Calculated properties

compound & case & method & remark & result \\
\hline
amorphous InGaZnO$_4$ generated with a cooling rate of 270 K/ps & Ga atom (bonded to 5 O; 3.63 Å from the defect) at an O vacancy holding one H (charge +1; as H on metal; the missing O was bonded to 1 In and 3 Zn; nearest metals Zn at 1.9 Å, Zn at 1.9 Å, Zn at 2.3 Å, In at 2.4 Å and Ga at 3.6 Å) & HSE06 on r²SCAN geometries & such values missed their lab check; a learned potential made the glass & ⁷¹Ga quadrupole coupling constant (C_Q) -20.4 MHz \\
amorphous oxide with a metal composition of In:Ga:Zn = 2:2:1 & Ga atom (bonded to 4 O at 1.82 to 1.89 Å) (the lower in coupling of 2 such), quenched structure 1, no defects & LAK on r²SCAN geometries & such values missed their lab check; a learned potential made the glass & ⁷¹Ga quadrupole coupling constant (C_Q) -20.4 MHz \\
amorphous oxide with a metal composition of In:Ga:Zn = 1:2:1 & Ga atom (bonded to 4 O at 1.81 to 1.89 Å) (the highest in coupling of 3 such), quenched structure 4, no defects & LAK on r²SCAN geometries & such values missed their lab check; a learned potential made the glass & ⁷¹Ga quadrupole coupling constant (C_Q) 18.7 MHz \\
amorphous oxide with a metal composition of In:Ga:Zn = 3:1:2 & Ga atom (bonded to 4 O; 3.00 Å from the defect) at interstitial H (charge +1; as a hydroxyl; nearest metals In at 2.6 Å, In at 2.7 Å, In at 2.7 Å, Zn at 2.9 Å and Ga at 3.0 Å) & HSE06 on r²SCAN geometries & such values missed their lab check; a learned potential made the glass; the structure isn't a minimum in HSE06 & ⁷¹Ga quadrupole coupling constant (C_Q) -12.9 MHz \\
amorphous oxide with a metal composition of In:Ga:Zn = 1:3:2 & Ga atom (bonded to 4 O; 2.39 Å from the defect) at interstitial H (charge -1; as a hydroxyl; nearest metals Ga at 2.4 Å, Ga at 2.5 Å, Ga at 2.5 Å, Ga at 2.7 Å and In at 3.3 Å) & HSE06 on r²SCAN geometries & such values missed their lab check; a learned potential made the glass; it may ionize in a larger cell; metals trap two of the electrons, and in HSE06 such forms are almost never as stable as charge +1; the sign means little, as η is near 1 & ⁷¹Ga quadrupole coupling constant (C_Q) 16.4 MHz \\
amorphous form of Ga$_2$O$_3$ & Ga atom (bonded to 4 O; to 5 O without the defect; 3.86 Å from the defect) at an O vacancy holding one H (charge +1; as H on metal; the missing O was bonded to 3 Ga; nearest metals Ga at 1.7 Å, Ga at 1.9 Å, Ga at 2.1 Å, Ga at 3.3 Å and Ga at 3.4 Å) & HSE06 on r²SCAN geometries & such values missed their lab check; a learned potential made the glass & ⁷¹Ga quadrupole coupling constant (C_Q) -28.4 MHz \\
amorphous oxide with a metal composition of In:Ga:Zn = 1:1:2 & Ga atom (bonded to 4 O at 1.81 to 1.90 Å), quenched structure 6, no defects & LAK on r²SCAN geometries & such values missed their lab check; a learned potential made the glass & ⁷¹Ga quadrupole coupling constant (C_Q) -12.8 MHz \\
Ga-Zn-O in the amorphous phase (Ga:Zn at. ratio 1:1) & Ga atom (bonded to 4 O; 3.63 Å from the defect) at interstitial H (charge -1; as H on metal; nearest metals Zn at 1.6 Å, Zn at 1.9 Å, Ga at 2.2 Å, Ga at 3.0 Å and Ga at 3.1 Å) & HSE06 on r²SCAN geometries & such values missed their lab check; a learned potential made the glass; usually not the lowest form at this charge & ⁷¹Ga quadrupole coupling constant (C_Q) -8.8 MHz \\
amorphous oxide with a metal composition of In:Ga:Zn = 1:3:6 & Ga atom (bonded to 4 O; 3.67 Å from the defect) at an O vacancy (charge +2; the missing O was bonded to 1 Ga and 2 Zn; nearest metals Ga at 1.8 Å, Zn at 2.6 Å, Zn at 3.0 Å, Zn at 3.3 Å and Zn at 3.5 Å) & r2SCAN & such values missed their lab check; a learned potential made the glass; includes a lasting rearrangement of the glass & ⁷¹Ga quadrupole coupling constant (C_Q) -11.3 MHz; quadrupolar asymmetry parameter η$_Q$ 0.62 \\
amorphous In-Ga oxide (In:Ga = 1:1) & Ga atom (bonded to 5 O at 1.85 to 2.14 Å), defect-free, quenched sample 4 & r²SCAN with semicore states & such values missed their lab check; a learned potential made the glass & ⁷¹Ga quadrupole coupling constant (C_Q) -16.1 MHz \\
amorphous In-Ga-Zn oxide (In:Ga:Zn = 2:1:1) & Ga atom (bonded to 4 O; 2.91 Å from the defect) at an O vacancy (charge 0; the missing O was bonded to 1 In, 1 Ga and 1 Zn; nearest metals Zn at 1.5 Å, Ga at 1.7 Å, In at 2.1 Å, Ga at 2.9 Å and Zn at 3.5 Å) & r2SCAN & such values missed their lab check; a learned potential made the glass & ⁷¹Ga quadrupole coupling constant (C_Q) 23.9 MHz; quadrupolar asymmetry parameter η$_Q$ 0.68 \\
amorphous oxide with a metal composition of In:Ga:Zn = 1:4:1 & Ga atom (bonded to 4 O at 1.80 to 1.87 Å) (the higher in coupling of 2 such), quenched structure 2, no defects & LAK on r²SCAN geometries & such values missed their lab check; a learned potential made the glass & ⁷¹Ga quadrupole coupling constant (C_Q) 16.7 MHz \\
In-Ga-O in the amorphous phase (In:Ga at. ratio 1:5) & Ga atom (bonded to 5 O; 3.21 Å from the defect) at interstitial H (charge -1; as a hydroxyl; nearest metals Ga at 2.3 Å, Ga at 2.4 Å, In at 2.6 Å, Ga at 2.8 Å and Ga at 3.0 Å) & r2SCAN & such values missed their lab check; a learned potential made the glass; metals trap two of the electrons, and in HSE06 such forms are almost never as stable as charge +1; the sign means little, as η is near 1 & ⁷¹Ga quadrupole coupling constant (C_Q) -13.8 MHz; quadrupolar asymmetry parameter η$_Q$ 0.97 \\